{"formula": "RuAsBr", "sg": "P-6m2", "case": "lattice parameters set to MoAsBr values", "xc": "rev-vdW-DF2", "calculated energy band gap [eV]": 0.00}
{"formula": "MgNiH2", "sg": "P4/mmm", "case": "(001) biaxial strain, ε = +1%", "xc": "DFT (PBE)", "calculated energy band gap [eV]": 0.00}
{"formula": "TiO2", "sg": "P42/nmc", "case": "on the lattice of HfO2", "experiment": "unstrained TiO2 (phase not stated): band gap = 3.2 eV (pure)", "xc": "HSE06 hybrid DFT", "calculated energy band gap [eV]": 3.17}
{"formula": "W2In2BC", "sg": "Amm2", "xc": "revPBE", "calculated energy band gap [eV]": 0.00}